Computed values

r²SCAN predicts that ThTi2O6 in C2/c (+1% uniaxial strain along [010], other dimensions held) has a frequency of the lowest Γ-point optical mode (negative values denote imaginary frequencies) of 70.67 cm^-1, a direction-averaged optical dielectric constant of 5.230 and a polarization-averaged long-wavelength refractive index of 2.287.
SevenNet-0 (machine-learned potential) predicts that zirconium oxide sulfide in I-4m2 has a frequency of the lowest Γ-point optical mode (negative values denote imaginary frequencies) of -283.9 cm^-1.
bond-order (force field) predicts that ZnTe in F-43m (+1.6% biaxial strain in the (001) plane) has a frequency of the lowest Γ-point optical mode (negative values denote imaginary frequencies) of 235.7 cm^-1.
PBE predicts that LaAl2Ge2 in P-3m1 (-0.75% biaxial strain in the (0001) plane) has a frequency of the lowest Γ-point optical mode (negative values denote imaginary frequencies) of 94.73 cm^-1.
PBE predicts that AgCrSe2 in R3m (-0.5% biaxial strain in the (0001) plane) has a frequency of the lowest Γ-point optical mode (negative values denote imaginary frequencies) of 40.63 cm^-1.
PBEsol gives Al₄P₂AsSb in Pmm2 (at p = 8 GPa) a frequency of the lowest Γ-point optical mode (negative values denote imaginary frequencies) of 50.54 cm^-1.
PBE+D3(BJ) predicts that 2H-WSSe in P63mc (-1% biaxial strain in the (0001) plane) has a frequency of the lowest Γ-point optical mode (negative values denote imaginary frequencies) of 28.67 cm^-1, a direction-averaged optical dielectric constant of 12.43 and a polarization-averaged long-wavelength refractive index of 3.525.
MACE-MPA-0 (machine-learned potential) gives BaCaRu₂O₆ in P4/mmm a frequency of the lowest Γ-point optical mode (negative values denote imaginary frequencies) of -98.84 cm^-1.